With r²SCAN, we obtain for Au5Cu2Pd2 in P-1 a mean Pd Bader volume of 15.3 Å3, a mean Cu Bader volume of 11.7 Å3 and a mean Au Bader volume of 17.5 Å3.
With r²SCAN, we obtain for Sm3SbO3 in C2/m (remark: 4f levels left out) a theoretical smallest direct band-gap energy Eg,dir of 1.19 eV, a bandgap calculated with spin–orbit coupling (SOC) of 0.74 eV and a theoretical Eg^dir (with SOC) of 1.18 eV.
Calculations on CuNi3N in Pm-3m with r²SCAN yield a wavelength at the reflectance minimum of 500 nm and a minimum reflectance of the dip of 29 %.
With r²SCAN+rVV10, we obtain for YPuCl6 in C2 a ΔEf of -2.54 eV per atom.
Calculations on pyroxene-type FeGeO3 with r²SCAN+U yield a modulus of rigidity (G) of 52.8 GPa, a Young's modulus of 139 GPa, a ν of 0.31, a ρ of 5.11 g cm⁻³, a modulus of hydrostatic compression of 119 GPa and a Ranganathan–Ostoja-Starzewski anisotropy index of 0.44. Experiment gives FeGeO3 (phase not stated) a bulk modulus of 90 GPa.
Calculations on C7H8ClNO3S in Cc with r²SCAN+rVV10 yield an energy separation between the two highest valence bands of 0.00 eV.
Calculations on CeTlP2S7 in P21/c with r²SCAN+rVV10 yield an average volume per atom of 24.4 Å³ per atom.
Calculations on PuCeO5 in C2/c with r²SCAN+U yield a width of the fully spin-polarized energy window below the VBM of 0.65 eV and a CBM offset between the two spin channels of 0.33 eV.